Janus MoSSe homobilayer with atomic sequence S-Mo-Se-Se-Mo-S and stacking sequence AbA BcB from bottom to top, at 1 GPa vertical pressure, sites listed from the bottom up, capitals for anions | rev-vdW-DF2 (remark: not checked against measurements; sensitive to the choice of valence shells) | interlayer separation measured between the facing planes of atoms: 3.093 angstrom
solid Fe(C10H16NO2)(hmds) (C10H16NO2 has SMILES CC([O-])=CC(C)=NCC1CCCO1), molecular crystal in the P21/c structure, primitive cell of 4 formula units | rev-vdW-DF2 (remark: this method missed its lab check on differences between like compounds; this functional's sublimation energies depend on the pseudopotentials) | magnitude of the static lattice energy (vibrations neglected): 145.2 kJ/mol | Δ_subH at 298 K (approximated by static Δ_subE − 2RT): 140.3 kJ/mol | E_coh (relative to isolated molecules at the in-crystal geometry): 153.2 kJ/mol | molecular relaxation energy (gas-phase minimum minus isolated molecule at its crystal geometry): -8.0 kJ/mol
V_O with added H near the a-HfO2/a-Al2O3 interface, in the amorphous HfO2, 0.9 Å away from interface 1 | HISS (remark: one site in one model; a nearby site is lower; a lower state of another sort isn't counted; includes a wider rearrangement of the stack; not checked against measurements) | energy required to remove the H atom to a free neutral atom at fixed defect charge +1: 4.07 eV
Zn-Ge co-doped h-BN-like AlN (25% Zn, 25% Ge of cation sites), constrained to be planar, fully relaxed, single Al24Zn12Ge12N48 SQS | r2SCAN+rVV10 | mean Al charge state from Bader partitioning, positive for electron loss: 2.52 e | mean Zn charge state from Bader partitioning, positive for electron loss: 1.16 e | mean Ge charge state from Bader partitioning, positive for electron loss: 2.11 e | mean N charge state from Bader partitioning, positive for electron loss: -2.08 e
amorphous indium-gallium oxide (1:5 In:Ga), Ga atom (bonded to 4 O; 3.76 Å from the defect) at an O vacancy holding two H (charge +2; as one H on metal and a hydroxyl; the missing O was bonded to 3 Ga; nearest metals Ga at 1.9 Å, Ga at 1.9 Å, Ga at 3.1 Å, Ga at 3.8 Å and Ga at 3.9 Å) | LAK on r2SCAN geometries (remark: such values missed their lab check; a learned potential made the glass; the sign means little, as η is near 1) | ⁷¹Ga QCC (C_Q): -18.2 MHz
subsurface fluorine occupying an interstitial position in Al-terminated Al3Ti(110), 1.4 F/nm², most stable site at depth ≤ 2.15 Å | r2SCAN+rVV10 on rescaled rev-vdW-DF2 geometries (remark: the same calculation in rev-vdW-DF2 missed its lab check on pure metals) | formation energy of absorbed fluorine from HF(g) with ½ H2(g) as byproduct (negative means exothermic): 0.48 eV | energy with respect to surface-adsorbed F: 2.09 eV
CH3CH2I* → C2H5* + I* on Mo(110) precovered with 10.7 O/nm², supercell area of 1.12 nm² | optB88-vdW//rev-vdW-DF2 (remark: the same calculation in rev-vdW-DF2 missed its lab check on clean surfaces' barriers; the layer has a lower arrangement that the search missed; the barrier may be too high, as the path starts above the reactants' lowest state; the layer rearranges into a higher form than its reference, and a lower one may exist) | energy barrier for the surface reaction from the adsorbed initial state: 0.92 eV | reverse activation barrier from the separately adsorbed products: 2.17 eV | transition-state energy relative to that on the clean surface, both referenced to the gas phase: 0.80 eV
atomic O on the Mo/Si-terminated tetragonal MoSi2(110) surface, O at its most stable site, 1.9 atoms/nm² | RPBE on rescaled rev-vdW-DF2 geometries (remark: the same calculation in rev-vdW-DF2 missed its lab check on pure metals) | O adsorption energy E_ads referenced to gas-phase H2O minus H2 (negative values are exothermic): -0.65 eV
intermediate in the aqueous oxidation of the Si-C bond of Si(OSiH3)(OH)2-CH3 (a cluster model of a low-k organosilicate) by H2SO5, 3 further explicit waters, etchant at 1 mol/L, its parts already together, multistep oxidation; at this point: adduct | B3LYP-D4/C-PCM | Si-C bond distance (bond to the leaving group): 1.861 angstrom
ordered Mg0.25Zn0.75Se [P-43m], interstitial Cr atom, ordered alloy | DD-RSH-CAM (remark: a lower state may be missing; less sure for a partly filled d or f shell; this method missed its lab check) | ε(+2/+1) − E_v: 1.50 eV | E_c − ε(+2/+1): 1.88 eV
amorphous gallium-zinc oxide (2:1 Ga:Zn), O atom (bonded to 3 Ga; 1.55 Å from the defect) at an O vacancy with two H 3.4 and 5.8 Å away (charge +2; as one H on metal and a hydroxyl; the missing O was bonded to 2 Ga and 1 Zn; the metals nearest to the vacant site are Ga at 1.7 Å, Ga at 2.0 Å, Zn at 2.2 Å, Ga at 3.3 Å and Zn at 3.4 Å) | DFT (r2SCAN) (remark: such values missed their lab check; a learned potential made the glass; includes a lasting rearrangement of the glass) | ¹⁷O quadrupole coupling C_Q (eQV_zz/h): 6.77 MHz | EFG tensor asymmetry: 0.02
Si vacancy near the nitrided SiO2/4H-SiC interfaces on both polar faces, 3.8 Å into the 4H-SiC from interface 2, the C face, (000-1), of 4H-SiC against nitrided SiO2, at a site bonded to 4 C | TASK (remark: one site in one model; the defect moves or rebonds away from this site; its rebonding leaves an atom further out short of a bond; the same calculation in HSE06 missed its lab check) | ε(+2/+1) − E_VBM, 4H-SiC: 0.96 eV | ε(+1/-1) − E_VBM, 4H-SiC: 1.42 eV